DFT results

Calculations on HT-GePtTi(010) surface [Pnma] (7.7 Å film) with r2SCAN+SOC (remark: doubtful: it includes the strain energy of another functional's geometry) yield a surface energy γ of 2.03 J/m2. With SevenNet-0 (machine-learned potential), we obtain for the (100) surface of SrNbO3 [Pnma] (11.3 Å film) a surface energy γ of 0.90 J/m2. With DFT (PBEsol), we obtain for Cu$_2$Ge$_2$Np(100) surface [I4/mmm] (6.0 Å film) a surface energy γ of 1.70 J/m2. Calculations on the (100) surface of SrAuZn3 [I4mm] (8.5 Å film) with r2SCAN meta-GGA yield a surface energy γ of 0.88 J/m2. Calculations on CoNiPd(100) surface [C2/m] (15.9 Å film) with HSE06 hybrid DFT (remark: doubtful: it includes the strain energy of another functional's geometry) yield a surface energy γ of 1.34 J/m2. Calculations on ordered Ga$_{0.5}$Al$_{0.5}$Sb(110) surface [I$\bar{4}$2d] (4.3 Å film) with MS0 (remark: doubtful: it includes the strain energy of another functional's geometry) yield a surface energy γ of 0.54 J/m2. With DFT (PBEsol), we obtain for Ba$_2$MgSr$_8$(110) surface [C2/m] (6.1 Å film) a surface energy γ of 0.45 J/m2. With r2SCAN meta-GGA, we obtain for GeTiV(100) surface [Pnma] (13.2 Å film) (remark: doubtful: the cells may be in different spin or electronic states, so their differences needn't come from the stated change) a surface energy γ of 2.82 J/m2.